Computed values

hexagonal AgCa$_2$ (P$\bar{6}$2m, No. 189) by r²SCAN → energy relative to the I4/mcm structure 0.5 meV/atom
tetragonal FeGe$_2$ (P4$_2$/mnm, No. 136) by HSE (remark: doubtful: it includes the strain energy of another functional's geometry) → energy relative to the I4/mcm structure 221.7 meV/atom
CdI2-type S$_2$Si by MACE-MPA-0+D3(BJ) (machine-learned potential) → energy relative to the I4/mcm structure 51.93 meV/atom
hexagonal Se$_2$Sn (P6$_3$/mmc, No. 194) by SevenNet-l3i5 (machine-learned potential) (remark: doubtful: it includes the strain energy of another functional's geometry) → energy relative to the I4/mcm structure 103.0 meV/atom